First-principles data

r2SCANh predicts that chalcopyrite MgSnAs2 in I-42d has a formation energy from the elements of -0.43 eV/atom.
r2SCAN+rVV10 predicts that Bi1 Nb1 O4 in Pnna, #52 has a formation energy from the elements of -2.36 eV/atom.
r2SCAN+rVV10 gives P1 Se2 Ti2 in R-3m, #166 a formation energy from the elements of -1.30 eV/atom.
r2SCAN meta-GGA predicts that Lu3SbO7 in Cmcm has a formation energy from the elements of -3.20 eV/atom.
r2SCAN meta-GGA gives Fe1 Ge1 Si30 in P1, #1 a formation energy from the elements of 0.08 eV/atom.
r2SCAN+rVV10 gives Ge3 Se1 Te4 Y8 in R-3m, #166 a formation energy from the elements of -1.57 eV/atom.
r2SCAN+U predicts that Li5 Mn9 O20 Ti1 in P1, #1 has a formation energy from the elements of -2.18 eV/atom.
r2SCAN+rVV10 gives In2 K3 Te4 in Pnnm, #58 a formation energy from the elements of -0.89 eV/atom.
r2SCAN meta-GGA gives O32 Pd23 Ru1 Sr8 in I-4m2, #119 a formation energy from the elements of -1.31 eV/atom.
r2SCAN meta-GGA predicts that As1 B16 Co15 in Cm, #8 has a formation energy from the elements of -0.11 eV/atom.
r2SCAN meta-GGA gives Mg1 N2 Ti1 in R-3m, #166 (nonmagnetic calculation) a formation energy from the elements of -1.56 eV/atom.
r2SCAN+rVV10 gives In2 Si1 Te1 in I-42d, #122 a formation energy from the elements of -0.14 eV/atom.
HSE06 hybrid DFT predicts that Be2 Se3 Zn1 in Cc, #9 has a formation energy from the elements of -0.90 eV/atom.
HSE06 hybrid DFT predicts that AcAs in Fm-3m has a formation energy from the elements of -1.72 eV/atom.
r2SCAN+rVV10 predicts that Gd2 Ni3 Si1 in R-3m, #166 has a formation energy from the elements of -0.52 eV/atom.
r2SCANh gives Hf1 S32 Ti15 in R-3m, #166 a formation energy from the elements of -1.54 eV/atom.